{"formula": "Σ5 (310)[001] STGB self-diffusion in fcc Au", "xc": "RPBE", "remark": "the same calculation in r2SCAN missed its lab check", "energy required to form an Au vacancy [eV]": 0.11, "energy required to form an Au self-interstitial [eV]": 0.59}